Calculated properties

| compound | symmetry | functional | mean atoms-in-molecules (AIM) basin volume for La [Å^3] | mean atoms-in-molecules (AIM) basin volume for P [Å^3] | mean atoms-in-molecules (AIM) basin volume for Te [Å^3] | mean atoms-in-molecules (AIM) basin volume for Se [Å^3] |
|---|---|---|---|---|---|---|
| La6P3TeSe2 | C2/m, No. 12 | r²SCAN+rVV10 | 23.1 | 32.5 | 40.1 | 34.6 |